Li2MgSn (#216) by MS0 => DOS within ~0.2 eV of E_F 0.083 states/eV per atom
PtS (P42/mmc) by PBEsol (remark: doubtful) => hole effective mass (harmonic mean over directions) 0.331 mₑ
PbGe3Te4 (R3m) by HSE06 => a 8.579 Å, c-axis lattice parameter 11.43 Å, volumetric mass density 6.395 g/cm³, nearest-neighbor distance averaged over all atoms 2.849 Å
CuZrF6 (copper(II) hexafluorozirconate) (#148) by PBEsol+DMFT => largest lasting magnetic moment of any d shell in the paramagnetic regime 0.959 Bohr magnetons, largest instantaneous d-shell moment m_inst 0.981 Bohr magnetons
Pd2Ni2GeTa (P4mm) by BEEF-vdW => ΔE_f -0.18 eV per atom
Y4Hf3 (I4/mmm), +2% biaxial strain in the (001) plane by PBEsol (remark: doubtful: the average over energy may be far from the value at the Fermi level itself, and can even change the other way) => DOS within ~0.2 eV of E_F 1.567 states/eV per atom
BeAg2SnS4 (#121) by r²SCAN => ΔE_f -0.52 eV per atom
Ru6CoRh (Pm-3) by r²SCAN => volumetric mass density 11.67 g/cm³, nearest-neighbor distance averaged over all atoms 2.437 Å, a 4.781 Å, avg. NN distance at the Rh site (12 neighbors) 2.680 Å
Al3Sb2As (#63), -2.4% uniaxial strain along [001] by PBEsol => volume 21.3 Å^3/atom
TiPd2 (#139), +1.5% uniaxial strain along [100] by TASK => DOS within ~0.2 eV of E_F 0.540 states/eV per atom, average v_F 3.922 10⁵ m/s
Co2CrGaO6 (#146), -1.6% biaxial strain in the (0001) plane by PBEsol => lattice strain Δd/d_0 of the (0001) planes 1.754 %
KRhSe2 (#166), -2% uniaxial strain along [0001] by mBJ => calculated energy band gap 1.52 eV
TaW3S7Te (P3m1) by SCAN+rVV10 => ΔE_f -0.83 eV per atom
rock-salt plutonium arsenide by PBEsol => Debye temperature (elastic) 243.9 K
HfPdCoGa (#216) by optB88-vdW => DOS within ~0.2 eV of E_F 0.759 states/eV per atom, average v_F 3.397 10⁵ m/s, spin polarization near E_F -13.76 %, maximum site-projected spin moment 0.389 Bohr magnetons
RbCuF6 (#148) by r2SCAN+rVV10 => volume 13.8 Å^3/atom
SmSc2O4Cl (P4/mmm) by HSE06 => volume 15.5 Å^3/atom
ordered GaSb0.25As0.75 (#8), +1.5% uniaxial strain along [001] by r²SCAN => strain energy E_s 1.899 meV/atom, uniaxial stress (tension positive) 1.670 GPa
Co4Al3Ge (P4/mmm), at 10 GPa by HSE06 => net magnetization 0.19 Bohr magnetons per atom
SrPbHf2O6 (#51), Pmma order with 67% unlike pairs by PBEsol (remark: doubtful: two programs disagree under PBEsol) => CBM effective mass 0.83 mₑ
Li2CdGeSe2Te2 (#5) by HSE12s (remark: doubtful: it includes the strain energy of another functional's geometry) => relative energy E_rel (reference: Fmm2 ordering) -9.934 meV/atom
Ga2AsTe (P63/mmc) by rev-vdW-DF2 (remark: doubtful: it includes the strain energy of another functional's geometry) => ΔE_f -0.13 eV per atom
Hf2TiS5Se (#156), on the lattice of Hf2SnS5Se by r2SCAN+D3(BJ) => lowest photon energy hν with α ≥ 10 μm⁻¹ 1.852 eV, reflectivity at 589 nm 35.22 %, refractive index at 589 nm 3.765, k at 589 nm 0.736, refractive index at 193 nm 2.027, k at 193 nm 1.571
NbSn2Se6 (#12) by HSE06+D3(BJ) => DOS within ~0.2 eV of E_F 0.118 states/eV per atom